Calculated properties

Within transition-state theory on rev-vdW-DF2//r2SCAN+rVV10 (no better than guessing on published processes), the initial uptake of tricarbonyl(trimethylenemethane)ruthenium with no inhibitor on bare Ru(0001) versus hydroxylated monoclinic HfO2(-111), with 2.3 terminal OH and 2.3 bridging OH per nm² (partial pressure of the precursor: 10 Pa) (remark: this method missed its lab check on sticking probabilities; first steps on ideal surfaces, not a film's selectivity; the limits are for a further step that takes 1 s or no time; this approach missed its lab check on selectivity; uptake on Ru(0001) may be too high) is found to have a lower limit of log10 of the uptake rate on Ru(0001) over that on crystalline HfO2 (150 °C) of 7.0, a lower limit of log10 of the uptake rate on Ru(0001) over that on crystalline HfO2 (250 °C) of 6.8, a lower limit of log10 of the uptake rate on Ru(0001) over that on crystalline HfO2 (350 °C) of 6.7, a upper limit of log10 of the uptake rate on Ru(0001) over that on crystalline HfO2 (150 °C) of 13.2, a upper limit of log10 of the uptake rate on Ru(0001) over that on crystalline HfO2 (250 °C) of 13.4 and a upper limit of log10 of the uptake rate on Ru(0001) over that on crystalline HfO2 (350 °C) of 12.0.